Computed values

Q: What does PBEsol ΔSCF on r²SCAN+rVV10 geometries give for an N atom (in a molecule with no bond to the surface; bonded to H, C and Si; accepting an H bond from O) of intact adsorbed SiH2(NHtBu)2 on non-crystalline SiO2 carrying 4.1 OH per nm² of surface (0.69 nm⁻² coverage) (remark: its lab check passed, but had no case like this; one small patch, and a learned potential made the glass; the surface is metastable, as it has a lower form)?
A: The binding energy Eb of the nitrogen 1s level with respect to the vacuum level of the surface without adsorbates (calibrated to one measured line) is 404.04 eV.

Task: estimate the LAK on r²SCAN geometries result for a Zn atom (bonded to 4 O; 3.83 Å from the defect) at interstitial H (charge -1; as a hydroxyl; nearest metals Ga at 2.4 Å, Zn at 2.5 Å, In at 3.1 Å, Ga at 3.4 Å and Zn at 3.6 Å) in a-InGaZnO4 at a low density of 5.53 g/cm³ (remark: such values missed their lab check; a learned potential made the glass; metals trap two of the electrons, and in HSE06 such forms are almost never as stable as charge +1; includes a lasting rearrangement of the glass).
Answer: ⁶⁷Zn C_Q 16.9 MHz

Q: What does CCSD(T)//PBE0-D3(BJ) give for the gas-phase reaction Ni(acac)2 + H2 → NiH(acac) + Hacac (acac: acetylacetonato) (remark: not checked against measurements; a ground state's spin is unsure; the program warned about an electronic state)?
A: The enthalpy change of the reaction at 298 K is 187.0 kJ/mol.

Q: What does r²SCAN+rVV10//rev-vdW-DF2 give for the reaction SiI2N(C(CH3)(NCH(CH3)2))(CH(CH3)2)* → iPr-amd* + SiI2* on Si-terminated CoSi2(111) (iPr-amd: N,N'-diisopropylacetamidinate) (remark: not checked against measurements)?
A: The ΔE_rxn (species adsorbed separately) is -0.42 eV.